Computed values

With r2SCAN+rVV10, we obtain for the cesium dysprosium cadmium telluride CsDyCdTe3 (No. 63) a nearest neighbours (Cd–Te) of 2.79 Å, a nearest neighbours (Dy–Te) of 3.11 Å and a nearest neighbours (Cs–Te) of 3.81 Å.
Calculations on LaPd6Sb4 (P-6m2) with r²SCAN yield a nearest neighbours (Pd–Sb) of 2.63 Å and a nearest neighbours (La–Sb) of 3.31 Å.